{"formula": "Ru (ruthenium metal)", "case": "+3% uniaxial deformation along [0001]", "xc": "N12", "lowest optical phonon at the zone centre (negative if imaginary) [cm⁻¹]": 180.4}
{"formula": "RbLi2As", "sg": "R-3m", "xc": "PBEsol", "theoretical smallest direct gap [eV]": 0.349}
{"formula": "ZrAuAg2", "sg": "I-4m2", "xc": "r2SCAN-L", "density of states within about 0.2 eV of the Fermi level [states/eV per atom]": 0.685, "mean Fermi velocity [10⁵ m/s]": 3.979}
{"formula": "ordered Mg0.5Zn1.5Cu", "sg": "P6/mmm", "xc": "PET-OMAD-S (machine-learned potential)", "shear modulus (Hill average) [GPa]": 49.95, "Young's modulus (Hill average) [GPa]": 127.2, "elastic constant C11 [GPa]": 151.9, "elastic constant C12 [GPa]": 58.99, "elastic constant C13 [GPa]": 57.39, "elastic constant C33 [GPa]": 196.4}
{"formula": "MgZnSe2", "sg": "I-42d", "xc": "PET-OMAD-S (machine-learned potential)", "volume [Å³ per atom]": 24}
{"formula": "ordered LaIn0.5Ga1.5Al2", "sg": "Amm2", "case": "-1.6% uniaxial deformation along [001]", "xc": "SevenNet-l3i5 (machine-learned potential)", "remark": "without LO-TO splitting", "highest zone-center phonon frequency [cm⁻¹]": 275}
{"formula": "CuAs3O8", "sg": "C2/m", "xc": "SevenNet-0 (machine-learned potential)", "lowest optical phonon at the zone centre (negative if imaginary) [cm⁻¹]": 59.14}
{"formula": "Sn2GeSi", "sg": "R3m", "xc": "evGW0@r2SCAN", "theoretical smallest direct gap [eV]": 0.632}
{"formula": "Mg2KInS4", "sg": "I-42m", "case": "at the lattice parameters of Mg2AgInS4", "xc": "TASK", "theoretical smallest direct gap [eV]": 4.624}
{"formula": "Ag2ZnZrTe4", "sg": "I-4", "xc": "SevenNet-l3i5 (machine-learned potential)", "elastic constant C44 [GPa]": 11.90, "Poisson's ratio (Hill average)": 0.400, "longitudinal speed of sound in a polycrystal [km/s]": 2.961, "transverse speed of sound in a polycrystal [km/s]": 1.212, "elastic Debye temperature [K]": 126.5}
{"formula": "CaMgBiCl", "sg": "R-3m", "xc": "DD-r2SCANH+SOC", "theoretical band gap [eV]": 1.8}
{"formula": "MoGeO2", "sg": "R-3m", "case": "-1% uniaxial strain along [11-20]", "xc": "WC", "mean Fermi velocity [10⁵ m/s]": 6.181}
{"formula": "ordered Mg0.5Zn0.5S0.75Se0.25", "sg": "Cmm2", "xc": "PBEsol", "theoretical band gap [eV]": 2.2}
{"formula": "BeCdPb2P4", "sg": "I-4", "xc": "PET-OMAD-S (machine-learned potential)", "lowest optical phonon at the zone centre (negative if imaginary) [cm⁻¹]": 58.92, "mean lattice thermal conductivity at 300 K [W/(m K)]": 7.297, "lattice thermal conductivity across the c axis at 300 K [W/(m K)]": 7.316, "lattice thermal conductivity along the c axis at 300 K [W/(m K)]": 7.258, "mean lattice thermal conductivity at 300 K with a single isotope of each element [W/(m K)]": 7.380}
{"formula": "In5Sn", "sg": "C2/m", "xc": "PBEsol", "resistivity at 300 K [μΩ cm]": 14}
{"formula": "LaScCS", "sg": "R3m", "case": "at the lattice parameters of YScCS", "xc": "HSE12s", "theoretical band gap [eV]": 0.5}